First-principles data

r²SCAN+rVV10 gives the reaction O(g) → O(surface) on O/H-Ge(111) (one H atop every surface Ge, 1.6 O per nm²) (surface unit cell of 1.25 nm²) (remark: this method missed its lab check on metals) a mean reaction energy between zero coverage and this coverage of -5.39 eV.

r²SCAN+rVV10 predicts that the reaction HCl(g) → Cl(surface) + 1/2 H2(g) on rhodium (100) surface, bare before adsorption, with 7.0 × 10¹⁴ Cl atoms/cm² adsorbed (surface unit cell of 1.15 nm²) (remark: this method missed its lab check; its electronic state is in doubt; r2SCAN+rVV10's magnetism here may be an artefact) has a mean reaction energy between zero coverage and this coverage of -1.51 eV.

RPBE//r²SCAN+rVV10 predicts that the reaction HCl(g) → HCl(surface, split or whole) on Si(111) bearing one H per top Si atom, following adsorption of 2.6 HCl per nm² (surface unit cell of 1.15 nm²) (remark: r2SCAN+rVV10 missed its lab check on metals; a rebuilt layer, which a real surface needn't reach) has a mean reaction energy between zero coverage and this coverage of -0.26 eV and a coverage-averaged reaction energy, 1.7 nm⁻² → this coverage of -0.59 eV.